Calculated properties

Within r2SCAN+rVV10, NaTl2PbBr5 in Cmc21 is found to have a mean Bader effective charge Q$_B$ of Na of 0.86 e, a mean Bader effective charge Q$_B$ of Tl of 0.70 e, a mean Bader effective charge Q$_B$ of Pb of 1.19 e and a mean Bader effective charge Q$_B$ of Br of -0.69 e.
Within DFT-r2SCAN, monoclinic Ni$_3$Au$_2$Zn$_4$ in C2/m is found to have a mean Bader effective charge Q$_B$ of Ni of -0.04 e, a mean Bader effective charge Q$_B$ of Au of -0.76 e and a mean Bader effective charge Q$_B$ of Zn of 0.41 e.
orthorhombic BaCa$_2$MoN$_4$ in Pmn2$_1$ was studied in DFT-r2SCAN, where its mean Bader effective charge Q$_B$ of Ba equals 1.41 e, its mean Bader effective charge Q$_B$ of Ca equals 1.49 e, its mean Bader effective charge Q$_B$ of Mo equals 2.17 e and its mean Bader effective charge Q$_B$ of N equals -1.64 e.
Within r2SCAN+rVV10, rhombohedral BiHfTe in R$\bar{3}$m is found to have a mean Bader effective charge Q$_B$ of Bi of -0.62 e, a mean Bader effective charge Q$_B$ of Hf of 1.49 e and a mean Bader effective charge Q$_B$ of Te of -0.87 e.
MgIr6Si4 in P-6m2 was studied in DFT-r2SCAN, where its mean Bader effective charge Q$_B$ of Mg equals 1.68 e, its mean Bader effective charge Q$_B$ of Ir equals -1.18 e and its mean Bader effective charge Q$_B$ of Si equals 1.34 e.
Within DFT-r2SCAN, Ti6Co5Rh in Immm is found to have a mean Bader effective charge Q$_B$ of Ti of 1.34 e, a mean Bader effective charge Q$_B$ of Co of -1.24 e and a mean Bader effective charge Q$_B$ of Rh of -1.83 e.
rhombohedral Ca$_2$MgZn$_{16}$ in R3m was studied in DFT-r2SCAN, where its mean Bader effective charge Q$_B$ of Ca equals 1.35 e, its mean Bader effective charge Q$_B$ of Mg equals 1.52 e and its mean Bader effective charge Q$_B$ of Zn equals -0.26 e.
Within DFT-r2SCAN, orthorhombic BaSrCuGe$_2$Si in Fmmm is found to have a mean Bader effective charge Q$_B$ of Ba of 1.23 e, a mean Bader effective charge Q$_B$ of Sr of 1.38 e, a mean Bader effective charge Q$_B$ of Cu of -0.33 e, a mean Bader effective charge Q$_B$ of Ge of -0.82 e and a mean Bader effective charge Q$_B$ of Si of -0.64 e.
monoclinic Ba$_2$BiPdO$_6$ in C2/m was studied in DFT-r2SCAN, where its mean Bader effective charge Q$_B$ of Ba equals 1.60 e, its mean Bader effective charge Q$_B$ of Bi equals 2.51 e, its mean Bader effective charge Q$_B$ of Pd equals 1.10 e and its mean Bader effective charge Q$_B$ of O equals -1.13 e.
hexagonal PrZnSn in P6$_3$/mmc was studied in DFT-r2SCAN, where its mean Bader effective charge Q$_B$ of Pr equals 1.45 e, its mean Bader effective charge Q$_B$ of Zn equals -0.38 e and its mean Bader effective charge Q$_B$ of Sn equals -1.07 e.
Within DFT-r2SCAN, Eu3Rh4Al12 in P63/mmc is found to have a mean Bader effective charge Q$_B$ of Eu of 1.11 e, a mean Bader effective charge Q$_B$ of Rh of -3.91 e and a mean Bader effective charge Q$_B$ of Al of 1.03 e.
tetragonal LaZr$_2$Ga$_2$ in I4/mmm was studied in DFT-r2SCAN, where its mean Bader effective charge Q$_B$ of La equals 1.43 e, its mean Bader effective charge Q$_B$ of Zr equals 0.76 e and its mean Bader effective charge Q$_B$ of Ga equals -1.48 e.
Within r2SCAN+rVV10, C7H6HgI2N2 in P21/c is found to have a mean Bader effective charge Q$_B$ of Hg of 0.55 e, a mean Bader effective charge Q$_B$ of C of 0.26 e, a mean Bader effective charge Q$_B$ of N of -1.32 e, a mean Bader effective charge Q$_B$ of H of 0.15 e and a mean Bader effective charge Q$_B$ of I of -0.32 e.
La3MgN in Pm-3m was studied in r2SCAN+rVV10, where its mean Bader effective charge Q$_B$ of La equals 0.93 e, its mean Bader effective charge Q$_B$ of Mg equals -0.93 e and its mean Bader effective charge Q$_B$ of N equals -1.87 e.
SmTiO3 in Pnma was studied in r2SCAN+U, where its mean Bader effective charge Q$_B$ of Sm equals 2.17 e, its mean Bader effective charge Q$_B$ of Ti equals 2.04 e and its mean Bader effective charge Q$_B$ of O equals -1.40 e.
tetragonal W$_2$AlB$_2$ in P4/mbm was studied in DFT-r2SCAN, where its mean Bader effective charge Q$_B$ of W equals 0.17 e, its mean Bader effective charge Q$_B$ of Al equals 2.25 e and its mean Bader effective charge Q$_B$ of B equals -1.30 e.
monoclinic RaSrP$_6$ in Cm was studied in DFT-r2SCAN, where its mean Bader effective charge Q$_B$ of Ra equals 1.40 e, its mean Bader effective charge Q$_B$ of Sr equals 1.49 e and its mean Bader effective charge Q$_B$ of P equals -0.48 e.
Within r2SCAN+rVV10, monoclinic Cs$_2$Li$_2$SrBr$_6$ in C2/m is found to have a mean Bader effective charge Q$_B$ of Cs of 0.86 e, a mean Bader effective charge Q$_B$ of Li of 0.89 e, a mean Bader effective charge Q$_B$ of Sr of 1.59 e and a mean Bader effective charge Q$_B$ of Br of -0.85 e.
Within r2SCAN+rVV10, monoclinic NbNi$_2$Te$_2$Se in P2$_1$/m is found to have a mean Bader effective charge Q$_B$ of Ni of -0.05 e, a mean Bader effective charge Q$_B$ of Nb of 1.34 e, a mean Bader effective charge Q$_B$ of Te of -0.31 e and a mean Bader effective charge Q$_B$ of Se of -0.63 e.
Within DFT-r2SCAN, hexagonal Co$_2$NbGa in P6$_3$/mmc is found to have a mean Bader effective charge Q$_B$ of Co of -0.61 e, a mean Bader effective charge Q$_B$ of Nb of 1.19 e and a mean Bader effective charge Q$_B$ of Ga of 0.02 e.
orthorhombic CaNi in Cmcm was studied in DFT-r2SCAN, where its mean Bader effective charge Q$_B$ of Ca equals 1.27 e and its mean Bader effective charge Q$_B$ of Ni equals -1.27 e.
Within DFT-r2SCAN, BaPtAuZn2 in I4mm is found to have a mean Bader effective charge Q$_B$ of Ba of 1.33 e, a mean Bader effective charge Q$_B$ of Pt of -1.14 e, a mean Bader effective charge Q$_B$ of Au of -0.89 e and a mean Bader effective charge Q$_B$ of Zn of 0.35 e.
trigonal CdZnTe$_2$ in P3m1 was studied in r2SCAN+rVV10, where its mean Bader effective charge Q$_B$ of Cd equals 0.59 e, its mean Bader effective charge Q$_B$ of Zn equals 0.62 e and its mean Bader effective charge Q$_B$ of Te equals -0.60 e.
Within r2SCAN+U+rVV10, monoclinic CsKCo$_2$Br$_6$ in C2/c is found to have a mean Bader effective charge Q$_B$ of Cs of 0.86 e, a mean Bader effective charge Q$_B$ of K of 0.84 e, a mean Bader effective charge Q$_B$ of Co of 1.10 e and a mean Bader effective charge Q$_B$ of Br of -0.65 e.